DFT results

Task: estimate the r2SCAN result for a Ga atom (bonded to 4 O; 3.78 Å from the defect) at an O vacancy (charge +2; the missing O was bonded to 1 In and 2 Ga; nearest metals Ga at 2.2 Å, In at 2.5 Å, Ga at 2.7 Å, Ga at 3.2 Å and In at 3.7 Å) in a-InGaZnO₄ cooled at a rate of 3 × 10¹² K/s (remark: such values missed their lab check; a learned potential made the glass; includes a lasting rearrangement of the glass).
Answer: NQCC C_Q for Ga-71 6.2 MHz and EFG asymmetry parameter η 0.66

Task: estimate the HSE06 on r2SCAN geometries result for a Ga atom (bonded to 5 O; 3.51 Å from the defect) at an O vacancy (charge 0; the missing O was bonded to 3 Ga; nearest metals Ga at 1.5 Å, Ga at 1.7 Å, Ga at 2.0 Å, Ga at 2.8 Å and Ga at 3.1 Å) in amorphous Ga₂O₃ (a-Ga₂O₃) (remark: such values missed their lab check; a learned potential made the glass).
Answer: NQCC C_Q for Ga-71 23.0 MHz

Task: estimate the LAK on r2SCAN geometries result for a Ga atom (bonded to 4 O; 3.37 Å from the defect) at an O vacancy holding two H (charge +2; as one H on metal and a hydroxyl; the missing O was bonded to 2 Ga and 1 Zn; nearest metals Ga at 1.9 Å, Ga at 2.0 Å, Zn at 2.9 Å, Ga at 3.3 Å and Ga at 3.3 Å) in amorphous mixed oxide of indium, gallium and zinc in the atomic proportions 1:3:2 (remark: such values missed their lab check; a learned potential made the glass).
Answer: NQCC C_Q for Ga-71 -13.2 MHz

Task: estimate the r2SCAN result for a Ga atom (bonded to 5 O; 3.06 Å from the defect) at an O vacancy holding one H (charge +1; as H on metal; the missing O was bonded to 3 Ga; nearest metals Ga at 1.8 Å, Ga at 2.0 Å, Ga at 2.2 Å, Ga at 3.1 Å and Zn at 3.1 Å) in amorphous mixed oxide of indium, gallium and zinc in the atomic proportions 1:4:1 (remark: such values missed their lab check; a learned potential made the glass).
Answer: NQCC C_Q for Ga-71 -19.4 MHz and EFG asymmetry parameter η 0.85